DFT results

formula & case & functional & remark & result \\
\hline
amorphous In-Ga-Zn oxide (In:Ga:Zn = 5:1:6) & O atom (neighbours Zn at 2.00 Å (which has 4 O), Zn at 2.01 Å (4 O), In at 2.14 Å (6 O), In at 2.34 Å (6 O)), defect-free, quenched sample 6 & r2SCAN meta-GGA & not checked against measurements; a learned potential made the glass & O 1s binding energy shift in the initial-state approximation, relative to the O mean in the pristine film 0.04 eV \\
amorphous In-Zn oxide (In:Zn = 1:3) & O atom (bonded to 4 Zn; 2.84 Å from the defect) at an O vacancy holding one H (charge -1; as H on metal; the missing O was bonded to 2 In and 2 Zn; nearest metals Zn at 1.9 Å, In at 1.9 Å, Zn at 2.1 Å, In at 2.4 Å and Zn at 2.7 Å) & r2SCAN meta-GGA & not checked against measurements; a learned potential made the glass; it may ionize in a larger cell; metals trap two of the electrons, and in HSE06 such forms are almost never as stable as charge +1; without the cell's charged background, about 0.2 eV higher per unit of positive charge; with the core hole its sign may differ & O 1s binding energy shift in the initial-state approximation, relative to the O mean in the pristine film -0.32 eV; initial-state ΔBE(O 1s) vs. the same atom without the defect -0.02 eV \\
amorphous ternary oxide containing gallium and zinc in a mole ratio of 1 to 1 & O atom (neighbours Ga at 1.81 Å (which has 4 O), Zn at 1.91 Å (4 O), Zn at 1.96 Å (4 O); 2.28 Å from the defect) at an O vacancy (charge +2; the missing O was bonded to 2 Ga and 1 Zn; nearest metals Ga at 2.0 Å, Ga at 2.1 Å, Zn at 2.1 Å, Ga at 2.2 Å and Ga at 3.2 Å) & r2SCAN meta-GGA & not checked against measurements; a learned potential made the glass; includes a lasting rearrangement of the glass; without the cell's charged background, about 0.2 eV higher per unit of positive charge; with the core hole its sign may differ & O 1s binding energy shift in the initial-state approximation, relative to the O mean in the pristine film -0.31 eV; initial-state ΔBE(O 1s) vs. the same atom without the defect -0.97 eV \\
am-In2O3 & O atom (bonded to 4 In; 2.88 Å from the defect) at an O vacancy (charge 0; the missing O was bonded to 4 In; nearest metals In at 1.7 Å, In at 2.2 Å, In at 2.3 Å, In at 2.6 Å and In at 3.8 Å) & r2SCAN meta-GGA & not checked against measurements; a learned potential made the glass; it may ionize in a larger cell; includes a lasting rearrangement of the glass; with the core hole its sign may differ & O 1s binding energy shift in the initial-state approximation, relative to the O mean in the pristine film 0.63 eV; initial-state ΔBE(O 1s) vs. the same atom without the defect 0.19 eV \\
amorphous ternary oxide containing gallium and zinc in a mole ratio of 2 to 1 & O atom (bonded to 1 Ga and 2 Zn; 2.94 Å from the defect) at an O vacancy holding one H (charge +1; as H on metal; the missing O was bonded to 2 Ga and 1 Zn; nearest metals Ga at 1.6 Å, Zn at 1.9 Å, Ga at 2.1 Å, Zn at 3.4 Å and Zn at 3.7 Å) & r2SCAN meta-GGA & not checked against measurements; a learned potential made the glass; without the cell's charged background, about 0.2 eV higher per unit of positive charge; with the core hole its sign may differ & O 1s binding energy shift in the initial-state approximation, relative to the O mean in the pristine film -0.51 eV; initial-state ΔBE(O 1s) vs. the same atom without the defect -0.12 eV \\
amorphous ternary oxide containing indium and gallium in a mole ratio of 1 to 2 & O atom (bonded to 3 Ga; to 1 In and 3 Ga without the defect; 2.49 Å from the defect) at an O vacancy (charge +2; the missing O was bonded to 1 In and 2 Ga; nearest metals Ga at 2.0 Å, Ga at 2.3 Å, In at 2.5 Å, Ga at 2.9 Å and Ga at 3.1 Å) & r2SCAN meta-GGA & not checked against measurements; a learned potential made the glass; without the cell's charged background, about 0.2 eV higher per unit of positive charge; with the core hole its sign may differ & O 1s binding energy shift in the initial-state approximation, relative to the O mean in the pristine film 1.04 eV; initial-state ΔBE(O 1s) vs. the same atom without the defect 0.39 eV \\
amorphous In-Ga oxide (In:Ga = 1:5) & O atom (bonded to 3 Ga; 2.56 Å from the defect) at an O vacancy holding one H (charge -1; as H on metal; the missing O was bonded to 1 In and 2 Ga; nearest metals Ga at 1.6 Å, Ga at 2.0 Å, In at 2.2 Å, Ga at 3.3 Å and Ga at 3.3 Å) & r2SCAN meta-GGA & not checked against measurements; a learned potential made the glass; metals trap two of the electrons, and in HSE06 such forms are almost never as stable as charge +1; without the cell's charged background, about 0.2 eV higher per unit of positive charge; with the core hole its sign may differ & O 1s binding energy shift in the initial-state approximation, relative to the O mean in the pristine film -0.16 eV; initial-state ΔBE(O 1s) vs. the same atom without the defect -0.13 eV \\
amorphous phase of In-Ga-Zn-O with 1:2:1 cation stoichiometry & O atom (bonded to 2 In and 2 Ga; 2.42 Å from the defect) at an O vacancy (charge +2; the missing O was bonded to 2 Ga and 2 Zn; nearest metals Ga at 2.1 Å, Zn at 2.2 Å, Zn at 2.5 Å, Ga at 2.6 Å and Ga at 3.4 Å) & r2SCAN meta-GGA & not checked against measurements; a learned potential made the glass; without the cell's charged background, about 0.2 eV higher per unit of positive charge; with the core hole its sign may differ & O 1s binding energy shift in the initial-state approximation, relative to the O mean in the pristine film 1.00 eV; initial-state ΔBE(O 1s) vs. the same atom without the defect 0.71 eV \\